First-principles data

[HSE06 ΔSCF] a-Al₂O₃/a-InGaZnO₄ stack, mean line of the regular In atoms inside the amorphous InGaZnO4 in a stack (remark: one small model of the interface): EB(In 3d, solid, from a-InGaZnO₄ VBM) − EB(In 3d, InCl₃ gas, from E_vac) = -11.09 eV
[r2SCAN] amorphous form of In₂O₃, O atom (bonded to 3 In; 3.71 Å from the defect) at interstitial H (charge -1; as a hydroxyl; nearest metals In at 2.6 Å, In at 2.7 Å, In at 2.8 Å, In at 2.9 Å and In at 3.0 Å) (remark: such values missed their lab check; a learned potential made the glass; metals trap two of the electrons, and in HSE06 such forms are almost never as stable as charge +1; includes a lasting rearrangement of the glass): ¹⁷O QCC (C_Q) = -4.31 MHz, η (EFG) = 0.80
[PBE0-D3(BJ)/SMD//B3LYP-D4 with 12 explicit outer waters] reaction [TaCl₂(OH)₃(H₂O)](aq) ⇌ [TaCl₂(OH)₄]⁻(aq) + H⁺(aq) (remark: the same calculation in ωB97M-V/SMD missed its lab check; the method's mean absolute error on like measurements is 2.2 log units): dissociation constant (pKa, 25 °C) = 0.5
[transition-state theory on optB88-vdW//r2SCAN+rVV10] pristine TiN(100), reaction pyridine → C5H4N* + H* (by C-H scission, with the H going to the surface's N), 1.16 nm² cell, gas at 10 Pa (remark: r2SCAN+rVV10 missed its lab check on sticking probabilities; its electronic state is in doubt; the product can fall back, so it assumes a further step that takes 1 s; with estimated vibrations): log10 of net reaction events per site per second at 150 °C, disregarding competing reactions = -11.8, log10 of net reaction events per site per second at 250 °C, disregarding competing reactions = -12.0, log10 of net reaction events per site per second at 350 °C, disregarding competing reactions = -12.2, log10 of net reaction events per site per second at 450 °C, disregarding competing reactions = -12.2